DFT results

CaPt4Si12 (space group Im-3) was studied in r2SCAN, where its σ_abs/V for a small spherical nanoparticle in water at λ = 400–700 nm equals 18 μm²/μm³ and its σ_abs/V for a small spherical nanoparticle in water at λ = 700–1350 nm equals 4.9 μm²/μm³.
MgHfPdPt (space group F-43m) was studied in r2SCAN, where its average Bader volume of Mg equals 5.4 Å3, its average Bader volume of Hf equals 13.1 Å3, its average Bader volume of Pd equals 22.2 Å3 and its average Bader volume of Pt equals 27.1 Å3.
Cs3AcTa2O8 (space group P-3m1) was studied in r2SCAN, where its volume per atom equals 22 Å3/atom.
Within r²SCAN+U, Ba3Mn2HfO9 (space group P6_3/mmc) is found to have a m* of holes parallel to the (001) plane of 2.0 mₑ and a hole effective mass along c of 2.9 mₑ.